{"formula": "Co3Ni2Ag", "sg": "#123", "xc": "WC", "net magnetic moment [μB/atom]": 1.09}
{"formula": "FeCaO4", "sg": "#88", "xc": "AM05", "net magnetic moment [μB/atom]": 0.00}
{"formula": "Ir2Mn", "sg": "#65", "xc": "DFT-LDA", "net magnetic moment [μB/atom]": 0.16}
{"formula": "RuNaF6", "sg": "#148", "case": "-0.5% biaxial strain in the (0001) plane", "xc": "HSE", "remark": "doubtful: it relaxed to a cell whose proportions differ from the given one's by over 8%", "net magnetic moment [μB/atom]": 0.38}
{"formula": "Pt2MnMg", "sg": "#65", "xc": "GGA-PBEsol", "remark": "doubtful: it relaxed to a cell whose proportions differ from the given one's by over 8%", "net magnetic moment [μB/atom]": 1.07}
{"formula": "Ni2Co2Ru", "sg": "#166", "case": "+1.6% biaxial strain in the (0001) plane", "xc": "r²SCAN", "net magnetic moment [μB/atom]": 1.05}
{"formula": "VFeO4", "sg": "#22", "case": "on the lattice of FeNbO4", "xc": "HSE", "net magnetic moment [μB/atom]": 0.00}
{"formula": "Co4Ni3Ge2", "sg": "#164", "xc": "PBEsol+SOC", "net magnetic moment [μB/atom]": 0.50}
{"formula": "GaNi2Pd", "sg": "#123", "xc": "HSE", "remark": "doubtful: it relaxed to a cell whose proportions differ from the given one's by over 8%", "net magnetic moment [μB/atom]": 0.32}
{"formula": "NiNbVO6", "sg": "P1", "xc": "HSE", "net magnetic moment [μB/atom]": 0.22}
{"formula": "Co2MnGd2", "sg": "#71", "xc": "HSE", "remark": "doubtful: it relaxed to a cell whose proportions differ from the given one's by over 8%", "net magnetic moment [μB/atom]": 1.70}
{"formula": "NiPd2Ag2", "sg": "#10", "xc": "WC", "net magnetic moment [μB/atom]": 0.14}